* aluminum(III) oxide [R-3c, no. 167], corundum lattice, sheared along [01-1-1] on the (01-12) plane, remaining stresses kept at zero: DFT-r2SCAN elastic strain energy per atom at a shear strain of 1.4% 1.0 meV/atom, elastic strain energy per atom at a shear strain of 3.5% 6.2 meV/atom, elastic strain energy per atom at a shear strain of 7% 24.6 meV/atom, elastic strain energy per atom at a shear strain of 10.5% 54.7 meV/atom, elastic strain energy per atom at a shear strain of 14% 96.0 meV/atom, elastic strain energy per atom at a shear strain of 17.5% 147.8 meV/atom
* indium zinc oxide (amorphous, 1 In per 2 Zn), O atom (bonded to 1 In and 3 Zn at 1.95 to 2.22 Å), sample 1, generated by quenching, no defect introduced: HSE06 on r2SCAN geometries (remark: such values missed their lab check; a learned potential made the glass) ¹⁷O quadrupole coupling constant (C_Q) 2.20 MHz
* the aqueous cleavage of the Si-H bond of Si(OH)F2-H by HF, 3 further explicit waters, etchant at 1 mol/L, associative path: ωB97M-V/SMD//B3LYP-D4 (remark: this method missed its lab check) ΔE‡_elec(gas) contribution to ΔG‡ (25 °C) 76.9 kJ mol⁻¹, implicit solvation contribution to the free energy barrier at 25 °C -59.2 kJ mol⁻¹, zero-point energy contribution to the Gibbs free energy of activation at 25 °C 1.3 kJ mol⁻¹, ΔH_therm contribution to ΔG‡(25 °C) 0.5 kJ mol⁻¹, −TΔS contribution to ΔG‡ at 25 °C 44.2 kJ mol⁻¹
* aqueous-phase scission of the gallium–nitrogen bond in Ga(OH)2(H2O)-NHGa(OH)2(H2O) (a molecular model for GaN) by the HF2⁻ ion, 3 additional explicit waters, etchant concentration 1 mol/L, via initial coordination of the entering group to the metal: r2SCAN-D4/SMD//B3LYP-D4 (remark: this method missed its lab check; the change with temperature is unreliable; the metal has fewer neighbors than in many solids, so may react far more easily than its film; the metal may hold too few waters; ωB97M-V's barriers on metals are below measured ones; forms with a further bridge, which can be much lower, were left out) log10 of the per-bond transition state theory rate in s⁻¹ at 80 °C in 1 M etchant 4.1
* gas-phase dissociative ionization e⁻ + AlMe3(NHMe2) → AlMe3 + HNMe2⁺ + 2 e⁻: PBE0-D3(BJ)//ωB97X-D3(BJ) (remark: not checked against measurements) thermodynamic threshold (T = 0 K) 9.20 eV
* α-AlF3 (01-12) surface with one additional AlF3 unit on it, added Al atom (originally bonded to 5 F) carrying 2 H (the surface has 2 F fewer), 1.92 nm^2 surface supercell: r2SCAN+rVV10 (remark: a state may be metastable) Bader atomic charge of Al 2.50 e, combined Bader charge of the ligands -1.49 e, outward displacement of the Al atom -0.01 Å, d_min(Al–surface) 1.86 Å, CN of Al to the surface (remaining bonds, excluding ligands) 3
* monoclinic HfO2(010) slab contacted on both sides by TiN(001), with a surplus of 3.7 O atoms nm⁻², O atom (bonded to 4 Hf at 2.15 to 2.40 Å; 4.3 Å into the monoclinic HfO2(010) from the electrode's outer plane) in a stack: LAK ΔSCF on r2SCAN geometries (remark: atoms' shifts narrowly missed their lab check; one small model of the interface; the oxide's binding energies are probably too high) Fermi-level-referenced O 1s binding energy (calibrated with one measured line) 531.15 eV
* cobalt metal [Fm-3m, no. 225], unsupported (111) film with a thickness of 2.2 nm, made, 11 monolayers: RPBE on rescaled PBEsol geometries (remark: not checked against measurements) excess energy with respect to bulk at 0 K 0.114 eV/atom, excess energy normalized by the nominal surface area at 0 K 1.84 J/m2
* an isolated pair of neutral Ne and Ge atoms, lowest electronic state found, positive if the Ge end is positive: scalar-relativistic r2SCAN dipole moment at a separation of 0.45 Å 0.99 D, dipole moment at a separation of 0.5 Å -0.02 D, dipole moment at a separation of 0.6 Å -2.97 D, dipole moment at a separation of 0.7 Å -3.66 D, dipole moment at a separation of 0.8 Å -4.21 D, dipole moment at a separation of 0.9 Å -4.16 D
* germanium [Fd-3m, no. 227], (111) cleavage through a layer of interstitial H, hydrogen sheet concentration 7.16/nm², equivalent to 1 in each primitive planar cell, neutral supercell, split at an interlayer distance of 2.46 Å: DFT-r2SCAN (remark: not checked against measurements; the guests' form in the crystal is probably only metastable) E_seg per H atom (bulk → relaxed cleavage surface, negative values weaken cohesion) -1.97 eV, relaxed (W_sep − W_sep,pure)/W_sep,pure -92.9 %, energy per unit cross-sectional area to cleave into two relaxed surfaces 0.173 J/m2
* CsCl-type ZnLa [Pm-3m, no. 221], r2SCAN lattice parameters and atomic positions: DFT-PBEsol (remark: the lattice has imaginary phonons at 295 K in one or more functionals) G/A (ballistic) across (001) 0.604 ×10¹⁵ S/m², G/A (ballistic) across (110) 0.666 ×10¹⁵ S/m², G/A (ballistic) across (111) 0.684 ×10¹⁵ S/m²
* reaction Ti(N(CH3)2)2Cp(NH)* → Ti(N(CH3)2)2(Cp)* + NH* on N/Ti-terminated TiN(100): RPBE//rev-vdW-DF2 (remark: this method puts whole depositions too far uphill) ΔrE for separately adsorbed species 0.57 eV
* gaseous Mn(allyl)2, name: bis(allyl)manganese: ωB97M-V//ωB97X-D3(BJ) (remark: a ground state's spin is unsure) Mn 3d character of the excess-electron orbital in the relaxed anion 55 %, C 2p character of the excess-electron orbital in the relaxed anion 29 %, Mn 4s character of the excess-electron orbital in the relaxed anion 12 %, RMS radius of the excess-electron orbital in the relaxed anion 1.8 Å
* amorphous GeS2 network, one He atom, at the bottleneck of one simulation cell, centered 2.38 Å from the nearest atom of the unperturbed glass, shortest guest–host contact He···S 2.63 Å: r2SCAN on r2SCAN+rVV10 geometries (remark: not checked against measurements; a learned potential made the glass; a lower path may be missing) permeation activation energy EP (maximum along the most favorable pathway through the glass, measured from the free gas) 0.25 eV, diffusion activation energy ED (maximum along the most favourable pathway through the glass, measured from the most stable site) 0.21 eV
* CH3N(CH2)NH2(a) → CH3N(CH)NH2(a) + H(a) on the W(110) facet: optB88-vdW//rev-vdW-DF2 (remark: not checked against measurements) ΔrE for separately adsorbed species -0.66 eV
* methyl-functionalized amorphous SiO2 (model of SiOCH) with 2.8 Si-CH3/nm² and 1.4 OH/nm², HfCl4 adsorbed on a full inhibitor layer of butylphosphonic acid (bound by BuPO3H2 + OH* → PC4H10O3* + H2O; 0.7 per nm²), simulation cell cross-section 1.45 nm²: optB88-vdW//r2SCAN+rVV10 (remark: not checked against measurements; one patch of a glass that a learned potential made; the slab may have a lower form) molecular adsorption energy, E(surface + molecule) − E(surface) − E(molecule) -1.65 eV
* SnPd2Li [Fm-3m, no. 225], Fuchs–Sondheimer p = 0, no grain-boundary scattering, averaged over orientations: RPBE + a Boltzmann size-effect model (remark: not checked against measurements; its bulk resistivity comes from a calculation that missed its lab check; the lattice has imaginary phonons at 295 K in one or more functionals) electrical resistivity as a 5 nm thin film at 295 K 19.0 uOhm cm, electrical resistivity as a 10 nm thin film at 295 K 14.8 uOhm cm, electrical resistivity as a 20 nm thin film at 295 K 12.5 uOhm cm, electrical resistivity as a 50 nm thin film at 295 K 11.1 uOhm cm
* anatase-type TiO2 with 1 Mg on the Ti sublattice and 1 Mg in interstitial positions per 8 formula units, most stable of the configurations tested, unstressed, P1 space group, axes in the ideal anatase setting with a ≤ b: DFT (LDA) (remark: the same calculation in PBEsol on the r2SCAN+rVV10 structure missed its lab check) a-axis high-frequency permittivity ε∞ 6.23, ion-clamped dielectric constant along b 5.94, ε∞ (E ∥ c) 5.57
* the gas-phase reaction Hf(CH2Ph)(NMe2)3 → Hf(NMe2)3 + CH2Ph: ωB97M-V//PBE0-D3(BJ) (remark: not checked against measurements) bond dissociation enthalpy at 298 K 307.9 kJ mol⁻¹, reaction Gibbs free energy at 298 K and 1 bar 250 kJ mol⁻¹, reaction Gibbs free energy at 500 K and 1 bar 209 kJ mol⁻¹, reaction Gibbs free energy at 700 K and 1 bar 167 kJ mol⁻¹
* (Mg, Zr) co-doped layered hexagonal GaN with 16.7% Mg and 16.7% Zr on the cation sites, layers held flat, no applied stress, one SQS realization with cell contents Ga32Mg8Zr8N48: DFT-r2SCAN (remark: not checked against measurements) E − Ewz 239.1 meV per formula unit
* InGaZnO4 [P2/m], N on O's site, Ga and Zn ordered in rows, charge +1, spin 1, on the O site with 2 Ga and 2 Zn at a mean 1.99 Å, about Cs symmetry, nucleus: N with 1 Ga at 1.95 Å and 2 Zn at 2.04 to 2.05 Å, part of the defect and with the most spin: DFT-HSE06 (remark: this charge is never the stable one) a_iso(¹⁴N) 17.7 MHz, dipolar hyperfine coupling T of ¹⁴N (A∥ = A_iso + 2T) -18.5 MHz, e²Qq/h (¹⁴N) -5.10 MHz, quadrupolar asymmetry parameter ηQ 0.05, site spin magnetisation (Voronoi-cell integration) 1.502 electrons, s-orbital spin population in the atom's PAW sphere 0.033 electrons
* gaseous HfOCl2, name: dichlorooxohafnium: ωB97M-V without VV10//ωB97X-D3(BJ) dipole moment μ 3.07 D
* indium gallium oxide (amorphous, 2 In per 1 Ga), O atom (bonded to 2 In and 2 Ga at 2.00 to 2.19 Å), sample 2, generated by quenching, no defect introduced: HSE06 on r2SCAN geometries (remark: such values missed their lab check; a learned potential made the glass) ¹⁷O quadrupole coupling constant (C_Q) -2.60 MHz
* elementary step AlI4* → AlI3* + I* on the Al-terminated (110) surface of γ-TiAl: harmonic transition-state theory on rev-vdW-DF2 (remark: this method missed its lab check on barriers; a reactant or product has no intact minimum) log10(kf/s⁻¹) at 200 °C 11.8, log10(kf/s⁻¹) at 300 °C 11.8, log10(kf/s⁻¹) at 400 °C 11.9
* dissociation of adsorbed CNH into adsorbed CN and H on the Si/Ti-terminated Ti5Si3(0001) surface: harmonic transition-state theory on RPBE//rev-vdW-DF2 (remark: its magnetic state may differ from rev-vdW-DF2's; the program warned about an electronic state) log10(kf/s⁻¹) at 200 °C 5.4, log10(kf/s⁻¹) at 300 °C 6.8, log10(kf/s⁻¹) at 400 °C 7.9
* [Ga(C2H8N2)(OH)(H2O)3]2+ in water, octahedral, singlet, ligand bound by 2 amine N; ligand, in any protonation state: ethylenediamine: B3LYP-D4/C-PCM with no outer waters distance from the Ga center to the coordinated amine nitrogen 2.066 Å, d(Ga–OH) 1.860 Å, shortest gallium–water bond length 2.103 Å, max. gallium–water bond length r(Ga–Ow) 2.110 Å
* threefold-coordinated Si with a dangling bond and three Si neighbours near the interface of SiO2 with Si0.75Ge0.25(001) pseudomorphically strained to Si, 0.8 Å into the Si0.75Ge0.25 from interface 2, total charge 0, reaction: Si• + HF → Si-F + H: LC-ωPBE + transition-state theory with a kT/h prefactor (remark: one path at one site in one model; the released atom ends up bonded, not free; not checked against measurements) order of magnitude, log10(k/s⁻¹), of the forward rate with zero-point vibrational energy correction at 125 °C -1.1, order of magnitude, log10(k/s⁻¹), of the forward rate with zero-point vibrational energy correction at 400 °C 4.9
* [VF5(OH)]⁻ + HF = [VF6]⁻ + H2O (aqueous): r2SCAN-D4/SMD//B3LYP-D4 with no outer waters (remark: not checked against measurements, and ωB97M-V/SMD's mean absolute error on binding constants is 8.1 log units) log K value for the reaction at 25 °C 5.2
* amorphous In-Ga-Zn oxide (In:Ga:Zn = 1:1:2), O atom (bonded to 1 In, 1 Ga and 1 Zn; 3.19 Å from the defect) at an O vacancy (charge +2; the missing O was bonded to 1 In and 2 Ga; nearest metals In at 2.2 Å, Ga at 3.0 Å, Ga at 3.0 Å, Zn at 3.1 Å and Ga at 3.4 Å): DFT-r2SCAN (remark: such values missed their lab check; a learned potential made the glass) ¹⁷O quadrupole coupling constant (C_Q) 5.88 MHz, ηQ 0.02
* clean (010)-oriented NiSi surface (Pnma convention, b shorter than a and c), surface Si atom (bonded to 4 Ni and Si, and to O of the adsorbate; level with the adsorbate-free surface's top heavy atom) beside reacted WOCl4 (split into Cl3OW (on Ni and Si) and Cl (on Si)), surface coverage 0.89 nm⁻²: r2SCAN on r2SCAN+rVV10 geometries (remark: the thin slab distorts; the surface is metastable, as it has a lower form; other products may be lower) ground-state Bader charge of Si 1.00 e, atoms-in-molecules (AIM) charge on Si with the core vacancy present and its charge counted 0.35 e
* heavily Ga-doped 4H-SiC (P6_3mc) with 2.78% substitution on the Si sublattice (1.3×10²¹ cm⁻³), periodic array of neutral dopants, site beside 4 C (hexagonal), at the undoped r2SCAN lattice, a competing form, moved to the site beside 4 C (quasi-cubic), site symmetry 3m: DFT-r2SCAN (remark: not checked against measurements) energy above the ground-state defect configuration with 3m site symmetry 0.05 eV, average Ga nearest-neighbor distance 1.996 Å, smallest interatomic separation between Ga and its nearest neighbors (NN) 1.980 Å, longest Ga nearest-neighbor bond length 2.001 Å, off-centre displacement of gallium 0.02 Å
* diamond cubic elemental silicon, gadolinium substitutional: DD-RSH-CAM nearest-neighbour Gd–Si distance, charge state +1 2.71 Å, off-center displacement of Gd (charge state +1) 1.07 Å, nearest-neighbour Gd–Si distance, charge state 0 2.72 Å, off-center displacement of Gd (charge state 0) 1.07 Å, nearest-neighbour Gd–Si distance, charge state -1 2.74 Å, off-center displacement of Gd (charge state -1) 1.05 Å